[DFT-r2SCAN] polar orthorhombic hafnium(IV) oxide in Pca21, H in an interstitial position adjacent to La at the Hf position (H_i–La_Hf), charge state -2, C1 symmetry: d_min(H–Hf) at the defect = 2.016 Å, total spin magnetic moment = 0 μ_B
[rev-vdW-DF2] bare RuO2(110), ordered monolayer of the alcohol C8H18O (R-OH → RO* + H*, R = octyl, H* on a surface anion), 5.1 molecules per nm², 2 per cell (remark: this kind of calculation missed its lab check; r2SCAN+rVV10's magnetism here may be an artefact; protons moved, so the layer isn't quite the equation's product; without spin, though the layer may be magnetic): SAM thickness (uncoated surface's top atom to molecules' top atom, H atoms excluded) = 10.0 Å
[HSE06 on r2SCAN geometries] heavily zinc-doped InAlP2 (P-4m2) with 12.5% indium-site substitution (1.4×10²¹ cm⁻³), ordered alloy, periodically repeated neutral dopants, lattice constants fixed at the undoped r2SCAN values, no SOC (remark: not checked against measurements): hole Fermi energy E_v − E_F of the undoped host at equal hole density in the rigid-band approximation = 0.306 eV, rigid-band density of states at the Fermi level of the undoped host at the same hole concentration = 9e+21 per eV per cm³
[rev-vdW-DF2] Co(iPr-dad)2 adsorbed on Co/Si-terminated CoSi2(110), iPr-dad: 1,4-diisopropyl-1,4-diazabutadiene: minimum adsorbate–surface C–Co distance = 2.28 Å, longest C-C bond length in the adsorbate = 1.53 Å, max. Co-N bond length (adsorbate) = 1.92 Å, max. C-N bond length (adsorbate) = 1.48 Å